First-principles data

Compound, Case, Method, Remark, Result
bare Mo(110) slab, "reaction C2H5O* → C2H4O + H* at a full inhibitor layer of ethanol (bound by EtOH → C2H5O* + ½ H2; 5.9 per nm²), 1.54 nm² supercell", optB88-vdW//r2SCAN+rVV10, r2SCAN+rVV10 missed its lab check on layers' densities and losses; the initial surface has a lower form, activation barrier 0.67 eV; reaction energy (to the adsorbed products) -0.06 eV; reaction energy (to the separated products) 1.46 eV
(-111) facet of monoclinic HfO2 bearing 2.3 terminal and 2.3 bridging hydroxyl (OH) groups per square nanometer, "reaction OH* + BuSH → SBu* + H2O (BuSH = butanethiol), 1.31 nm² supercell", optB88-vdW//r2SCAN+rVV10, r2SCAN+rVV10 missed its lab check on barriers; a lower path may exist, activation barrier (from the adsorbed state) 0.37 eV; transition-state energy (relative to the separated reactants) -0.88 eV
bare Ru(0001) slab, "reaction Hf(MeCp)2Me2 → Hf(MeCp)2Me* + Me* (Hf(MeCp)2Me2 = dimethylbis(methylcyclopentadienyl)hafnium), 1.57 nm² supercell", optB88-vdW//r2SCAN+rVV10, r2SCAN+rVV10 missed its lab check on barriers; a higher saddle may lie on the way; a lower path may exist; the adsorbed molecule has a nearly broken bond, activation barrier (from the adsorbed state) 0.28 eV
bare TiN(100), "reaction Ru(cymene)(chd) → Ru(cymene)* + chd* (Ru(cymene)(chd) = (1,3-cyclohexadiene)(p-cymene)ruthenium) at a full inhibitor layer of aniline (bound by aniline → C6H6N* + ½ H2; 4.5 per nm²), less one molecule per cell,, 1.78 nm² cell, gas at 10 Pa", transition-state theory on r2SCAN+rVV10, "not checked against measurements; a structure isn't fully relaxed; from a constrained structure, not a true saddle; its electronic state is in doubt; the final products' energy is unknown; the inhibitors move aside, over an unknown barrier; with estimated vibrations", "log10 of the net rate per site in s⁻¹, ignoring competing reactions (150 °C) -58.9; log10 of the net rate per site in s⁻¹, ignoring competing reactions (250 °C) -48.1; log10 of the net rate per site in s⁻¹, ignoring competing reactions (350 °C) -40.8"
bare Cu(111), "H2O adsorbed on a full inhibitor layer of 1,2,4-triazole (bound by triazole → C2H2N3* + ½ H2; 5.4 per nm²), 1.48 nm² cell, gas at 10 Pa", transition-state theory on r2SCAN+rVV10, this method missed its lab check on layers' densities and losses; includes a rearrangement of the surface, "log10 of the equilibrium fractional coverage by the intact molecule, ignoring reactions (250 °C) -9.1"
bare W(110) slab, "reaction WF6 → WF5* + F* at a full inhibitor layer of bis(dimethylamino)dimethylsilane (bound by SiMe2(NMe2)2 → SiC4H12N* + C2H6N*; 1.3 per nm²), less one molecule per cell,, 1.48 nm² supercell, gas pressure 10 Pa", transition-state theory on optB88-vdW//r2SCAN+rVV10, not checked against measurements; with estimated vibrations, log10 of the rate constant of the reaction from the adsorbed state in s⁻¹ (400 °C) 9.8
"amorphous Si3N4 with 4.3 NH2 and 4.3 NH per nm², carrying the product of Ru(PhEt)(Et-chd) → Ru(PhEt)* + Et-chd", "H2 adsorbed, 1.16 nm² supercell, gas pressure 10 Pa", transition-state theory on ωB97M-V//r2SCAN+rVV10, not checked against measurements; includes a rearrangement of the surface; one patch of a glass that a learned potential made; the precursor's own reaction is doubtful; the reference surface relaxed to a lower form; the slab has a lower form, "log10 of the equilibrium fractional coverage by the intact molecule, ignoring reactions (250 °C) -6.0"
amorphous SiO2 surface bearing 4.1 OH groups per nm², "reaction O-[C3H9Si]* + Ru(EtCp)(NC4H4) → O-Ru(NC4H4)* + [C3H9Si]EtCp (Ru(EtCp)(NC4H4) = (ethylcyclopentadienyl)(pyrrolyl)ruthenium) at a full inhibitor layer of (dimethylamino)trimethylsilane (bound by SiMe3(NMe2) + H* → SiC3H9* + C2H7N; 2.8 per nm²), less one molecule per cell,, 1.45 nm² supercell, gas pressure 10 Pa", transition-state theory on optB88-vdW//r2SCAN+rVV10, "not checked against measurements; a higher saddle may lie on the way; from a constrained structure, not a true saddle; one patch of a glass that a learned potential made; the slab has a lower form; with estimated vibrations", log10 of the rate constant of the reaction from the adsorbed state in s⁻¹ (250 °C) -25.5
"Si(100)-(2×1), with one H on each dimer atom, carrying the product of MoOCl4 → MoOCl3* + Cl* (opening one of the surface's Si-Si bonds)", "reaction MoCl3(μ-O)* + H2 → MoHCl2(μ-O)* + HCl, 1.18 nm² cell, gas at 10 Pa", transition-state theory on optB88-vdW//r2SCAN+rVV10, not checked against measurements; a lower path may exist; other bonds change too; the precursor's own reaction is doubtful, log10 of the reverse rate constant in s⁻¹ (250 °C) 8.8
bare Pt(111) slab, "reaction Ru(tmm)(CO)3 → Ru(tmm)(CO)2* + CO* (Ru(tmm)(CO)3 = tricarbonyl(trimethylenemethane)ruthenium) at a full inhibitor layer of acetic acid (bound by AcOH → C2H3O2* + ½ H2; 7.2 per nm²), less one molecule per cell,, 1.67 nm² supercell", optB88-vdW//r2SCAN+rVV10, "not checked against measurements; a higher saddle may lie on the way; a surface atom is drawn up, over an unknown barrier; from a constrained structure, not a true saddle; includes a rearrangement of the surface; the inhibitors move aside, over an unknown barrier; the top is only an upper limit; the top may be a constrained point on the way into the layer", "transition-state energy (relative to the separated reactants) 1.95 eV; shift of the transition-state energy by the inhibitor (inhibited less uninhibited surface, each at its best site) 4.98 eV"